DFT results

PBEsol + Boltzmann transport with a constant mean free path run on Cu2 Se2 Tl1 [#139], r²SCAN geometry (remark: the same calculation in r2SCAN missed its lab check; so anisotropic that a polycrystal's value can lie far from the mean) finished: ordinary low-field Hall coefficient RH for B ∥ a at 295 K (negative for electrons) = 2.00 ×10⁻¹⁰ m³/C, ordinary weak-field Hall coefficient at 295 K with the field along the c axis (negative for electron-like carriers) = 3.62 ×10⁻¹⁰ m³/C, orientation-averaged normal Hall coefficient at 295 K (low field, negative for n-type conduction) = 2.54 ×10⁻¹⁰ m³/C
RPBE//rev-vdW-DF2 run on elementary step C2H5* + O* → C2H4* + OH* on W(110) (remark: not checked against measurements) finished: reaction energy with each species adsorbed separately = 0.74 eV
PBE0-D3(BJ)/SMD//B3LYP-D4 run on aqueous cleavage of the Si-N bond of SiH3-NHSiH3 (a cluster model of hydrogen-rich nitride or polysilazane) by F⁻, 3 additional explicit H₂O, etchant at 1 mol L⁻¹, associative reaction path (remark: this method missed its lab check; the change with temperature is unreliable; rough, as its top isn't a saddle; ωB97M-V's Si-N barriers are far below those from measured etch rates) finished: decadic logarithm of the Eyring–Polanyi rate per bond in s⁻¹ at 80 °C with etchant at 1 mol dm⁻³ = 0.3
DFT-r2SCAN run on IGZO [#160], As_Zn defect, ordered model, q = +1 finished: As displacement from the ideal lattice site = 0.09 Å
r2SCAN+rVV10 run on (110) surface of molybdenum carrying 5.4 Cl per nm² on the terrace, etch step *MoO2 + *Cl → MoO2Cl(g) (the Mo is an adatom, and takes Cl from the terrace), 1.12 nm² supercell (remark: not checked against measurements; a lower path may exist) finished: activation barrier from the start of the path = 0.18 eV
LAK run on interstitial H in a stack of amorphous SiO2 between Mo(110) electrodes with 1.8 more O per nm², 4.9 Å from the electrode's outer plane at interface 1, in the amorphous SiO2, 8.9×10¹³ per cm² (remark: one site in one model; includes a wider rearrangement of the stack; only one void was searched; not checked against measurements) finished: formation energy at the Fermi energy of the electrode, using the H2 molecule as the chemical potential reference = -1.63 eV
ωB97M-V/SMD//B3LYP-D4 with 12 explicit outer waters plus a DLPNO-CCSD(T) correction found without them run on the aqueous equilibrium [YF2(H2O)6]⁺ + F⁻ ⇌ [YF3(H2O)4] + 2 H2O (remark: the same calculation in ωB97M-V/SMD missed its lab check; the method's mean absolute error on like measurements is 2.3 log units) finished: log stability constant (log₁₀ K) at 25 °C = 3.3
RPBE on rescaled r2SCAN geometries run on copper [#225], freestanding (100) thin film (t = 0.72 nm), thickness: 4 atomic layers, top-side adsorbate: ordered N at 7.8 atoms/nm², temperature: 300 K, transport direction: [001] (remark: not checked against measurements) finished: ballistic conductance divided by width (Gb/W) = 4.78 G₀/nm, ballistic Landauer conductance per cross-sectional area G/A = 0.504 ×10¹⁵ S/m², ballistic conductance per unit area relative to bulk = 0.480, fraction of bulk conductivity at the same constant scattering time = 0.327, G_bal/G_bal,clean along the same crystal direction = 0.485
ωB97M-V//ωB97X-D3(BJ) run on bond cleavage in isolated La(SiH3)Cl2⁻ giving LaCl2⁻ + SiH3 (remark: not checked against measurements) finished: E_diss at 0 K = 2.68 eV
DFT-r2SCAN run on cubic gallium monophosphide, Co_Ga defect finished: r_min(Co–P), charge state q = -2 = 2.23 Å, magnitude of the Co displacement from its lattice site for defect charge -2 = 0.11 Å
ωB97M-V/C-PCM//B3LYP-D4 run on Ge–Si oxidation by HO2⁻(aq) in SiGe modeled as the Ge(OH)2F-SiH3 cluster, 1 M etchant, +3 explicit H2O, multi-step oxidation (remark: this method missed its lab check) finished: reactant-complex free energy at 25 °C, referenced to the free reactants = -19.8 kJ mol⁻¹, Gibbs free energy at 25 °C of adduct intermediate Int1 referenced to the infinitely separated reactants = -39.8 kJ mol⁻¹, Gibbs energy of the second transition state relative to the separated reactants (Si-O forms and Ge-O breaks, 25 °C) = -6.4 kJ/mol, Gibbs energy of the second intermediate relative to the separated reactants (with the bond whole, 25 °C) = -19.5 kJ/mol, ΔG(TS3, Ge–Si cleavage) vs. separated reactants at 25 °C = -16.4 kJ mol⁻¹, Gibbs energy of the third intermediate relative to the separated reactants (with the bond broken and nothing in its place, 25 °C) = -97.0 kJ/mol
DFT-r2SCAN run on amorphous In-Ga-Zn oxide (In:Ga:Zn = 1:3:2), Zn atom (bonded to 4 O; to 5 O without the defect; 3.04 Å from the defect) at interstitial H (charge +1; as a hydroxyl; nearest metals Zn at 2.4 Å, Zn at 2.5 Å, In at 2.6 Å, Zn at 2.7 Å and Zn at 3.0 Å) (remark: not checked against measurements; a learned potential made the glass; without the cell's charged background, about 0.2 eV higher per unit of positive charge; with the core hole its sign may differ) finished: initial-state Zn 1s core-level binding energy shift relative to the Zn average in the defect-free film = 0.21 eV, Zn 1s binding energy shift in the initial-state approximation, relative to the same atom without the defect = 0.35 eV
DFT-r2SCAN run on amorphous In-Ga-Zn-O (In:Ga:Zn = 5:1:6), O atom (bonded to 1 In, 1 Ga and 1 Zn; to 1 In, 1 Ga and 2 Zn without the defect; 2.90 Å from the defect) at interstitial H (charge -1; as a hydroxyl; nearest metals Zn at 2.3 Å, Zn at 2.3 Å, Zn at 2.5 Å, In at 2.6 Å and Ga at 2.7 Å) (remark: such values missed their lab check; a learned potential made the glass; it may ionize in a larger cell; metals trap two of the electrons, and in HSE06 such forms are almost never as stable as charge +1; includes a lasting rearrangement of the glass) finished: oxygen-17 quadrupolar coupling C_Q = 5.13 MHz, asymmetry parameter η of the electric field gradient tensor = 0.40
r2SCAN on HSE06 geometries run on β-trisilicon tetranitride, (C_N + B_Si) complex, charge -1, spin 1/2, on the N site with 3 Si at a mean 1.73 Å, about Cs symmetry, nucleus: N with 3 Si at 1.72 to 1.74 Å, 2.92 Å from the atom with the most spin, mean of 2 alike finished: ¹⁴N nuclear quadrupole coupling constant = -2.27 MHz, local spin population from Voronoi analysis = 0.012 electrons
ωB97M(2)//PBE0-D3(BJ) run on the gas-phase reaction CoCp(chd) → CoCp + chd, chd: 1,3-cyclohexadiene (remark: not checked against measurements; far from the other functionals) finished: BDE_298 = 423.9 kJ mol⁻¹
r2SCAN ΔSCF run on wurtzite gallium mononitride, Sn_Ga defect, charge +1, atom: N with 3 Ga at 1.97 Å and 1 Sn at 2.05 Å, 2.1 Å from the defect (remark: such values missed their lab check) finished: EB(N 1s) − EB(N 1s, perfect crystal) = 0.74 eV, initial-state N 1s binding-energy shift with respect to the pristine crystal = 0.83 eV, screening contribution to the N 1s binding-energy shift with respect to the pristine crystal = -0.09 eV
r2SCAN+rVV10 run on monoclinic HfO2(-111) ALD starting surface with 2.3 terminal hydroxyls and 2.3 bridging hydroxyls (OH) per nm², reaction O-Hf(NMe2)3* → O-HfH(NMe2)2* + MeN=CH2 (β-hydride elimination; following O-H* + Hf(NMe2)4 → O-Hf(NMe2)3* + HNMe2; the grafted Hf is bonded to two O of the surface), 1.31 nm² supercell (remark: the saddle may be that of another motion) finished: transition-state interatomic distance of the Hf–H bond made in the reaction = 1.92 Å, TS bond length of the C–H bond that is cleaved = 2.28 Å, TS bond length of the Hf–N bond that is cleaved = 2.42 Å, lower bound on the imaginary frequency of the transition state = 191 cm^-1
r2SCAN ΔSCF on HSE06 geometries run on Al2O3/GaN(0001) stack, O atom (bonded to 3 Al at 1.75 to 1.97 Å; 2.1 Å from the defect's centre; 3.2 Å into the amorphous Al2O3 from the interface at the Ga face (0001) of GaN) at an O vacancy (charge +2; 3.6 Å into the amorphous Al2O3 from the interface at the Ga face (0001) of GaN) in a stack (remark: atoms' shifts narrowly missed their lab check; one small model of the interface; the glass has partly ordered; includes a wider rearrangement of the stack) finished: O 1s binding energy shift with respect to the same atom without the defect = 1.22 eV
r2SCAN on r2SCAN+rVV10 geometries run on gaseous tert-butylhydrazine (tBuNHNH2), N atom (bonded to H, N and C), isolated molecule finished: ground-state partial charge on N from Bader analysis = -0.77 e, Bader charge on N in the core-hole state, including the charge of the hole = -0.86 e
rev-vdW-DF2 run on cyclo[CH(CH2CH3)CH2CH2CH2CH2]/IrSi(011), Si-terminated (axes b < a < c) (remark: this method missed its lab check on binding energies) finished: harmonic-oscillator adsorption free energy at 10 Pa, 200 °C = 0.57 eV, harmonic-oscillator adsorption free energy at 10 Pa, 300 °C = 0.83 eV, harmonic-oscillator adsorption free energy at 10 Pa, 400 °C = 1.08 eV
HSE06 on r2SCAN+rVV10 geometries run on wurtzite AlN:Si with 18.8% cation-site substitution and 6.25% of cation sites vacant for charge compensation, cell and ions relaxed to zero stress, single Al36Si9N48 SQS cell (remark: this method missed its lab check) finished: calculated band gap (counting any defect levels) = 4.62 eV
ωB97M-V//ωB97X-D3(BJ) run on gas-phase dissociative electron attachment e⁻ + GaMe2(dmae) → GaMe2⁻ + dmae, dmae: 2-dimethylaminoethoxo (remark: not checked against measurements) finished: thermochemical onset at 0 K = 3.74 eV
ωB97M-V//ωB97X-D3(BJ) run on gaseous P(NMe2)2, name: bis(dimethylamido)phosphorus finished: proportion of P 3p character in the extra electron's orbital in the optimised anion structure = 92 %, root-mean-square orbital radius r_rms of the excess electron (relaxed anion) = 1.8 Å
DFT-PBEsol run on tantalum heminitride [#164], chlorine atoms randomly occupying nitrogen lattice sites, 3.0 defects per 100 lattice sites, i.e. 9% of the N sublattice (remark: many defects may have changed form on relaxing) finished: rms displacement u_rms of atoms from their lattice sites = 0.14 Å, largest principal strain against the perfect crystal at equal volume (in any cell, uncertain by up to 2 points) = 1.3 %